Ba2RuCdN (space group P4/mmm); hybrid DFT (HSE06) (remark: without LO-TO splitting); highest-frequency Γ mode without LO–TO splitting 613 1/cm
Zr2Ni4GaSb (space group P-3m1), -1% uniaxial strain parallel to [1-100]; hybrid DFT (HSE06); volume per atom 15.0 Å3/atom
GdAuAl4Ge2 (space group R-3m); hybrid DFT (HSE06); calculated bandgap 0.00 eV
KCuSe (space group P4/nmm); CAM-B3LYP; calculated lowest direct band-gap energy E_dir 4.140 eV